Simulation summary

Calculations on Heusler Co₂FeSi (uniaxial strain ∥ [001]: -3.6%) with HSEsol (remark: without LO-TO splitting) yield a highest phonon wavenumber at q = 0 (without LO–TO splitting) of 356 cm-1. With SevenNet-0 (machine-learned potential), we obtain for PbCrF6 [R-3] (on the lattice of CaCrF6) (remark: without LO-TO splitting) a highest phonon wavenumber at q = 0 (without LO–TO splitting) of 424 cm-1.